Calculations on the neutral indium vacancy (next to 1 In and 3 Te) in Ga1 In1 S1 Te1 (#6) (32-atom cell, from the pure elements) with PBEsol+D3(BJ) (remark: doubtful: it includes the strain energy of another functional's geometry) yield a formation energy E$_{f}$ of 2.5 eV. With HSE06, we obtain for the neutral boron vacancy (site 2 of 2) in B3 Ca4 Lu1 O10 (#8) (36-atom cell, from the pure elements) a formation energy E$_{f}$ of 9.5 eV. Calculations on the neutral molybdenum vacancy (site 1 of 4) in Mo13 Nb3 (#221) (32-atom cell, Mo-rich) with PBEsol (remark: doubtful) yield a formation energy E$_{f}$ of 4.0 eV. With r²SCAN, we obtain for the neutral yttrium vacancy (site 2 of 3) in In4 Ru1 Y5 (#123) (40-atom cell, from the pure elements) a formation energy E$_{f}$ of 1.6 eV. Calculations on a neutral oxygen interstitial defect in Cd5 S2 Te4 Zn1 (#1) (24-atom cell, from the pure elements) with r²SCAN+D4 yield a formation energy E$_{f}$ of -0.6 eV. Calculations on the neutral tin vacancy in Pt1 S1 Se3 Sn1 (#156) (24-atom cell, from the pure elements) with MACE-MPA-0 (machine-learned potential) (remark: doubtful: it includes the strain energy of another functional's geometry) yield a formation energy E$_{f}$ of 3.8 eV. With HSE06, we obtain for a neutral yttrium-on-manganese antisite in Ge2 Mn2 Y1 (#139) (25-atom cell, from the pure elements) (remark: doubtful: it includes the strain energy of another functional's geometry) a formation energy E$_{f}$ of 0.9 eV. Calculations on a neutral gallium-on-zirconium antisite (site 1 of 2) in Ga1 N2 Sn1 Zr4 (#187) (32-atom cell, from the pure elements) with MACE-MPA-0 (machine-learned potential) yield a formation energy E$_{f}$ of 3.1 eV.